Calculated properties

1. HfNbFe4 in F-43m: SevenNet-0 (machine-learned potential) bulk modulus 150 GPa
2. La2O6PbSn in No. 148: PBE+U bulk modulus 85 GPa
3. BiGaN2 in No. 166: optB88-vdW bulk modulus 138 GPa
4. cristobalite-type AlO4P in No. 82: MACE-MPA-0 (machine-learned potential) bulk modulus 23 GPa; vs expt.: AlO4P (phase not stated): bulk modulus 36 GPa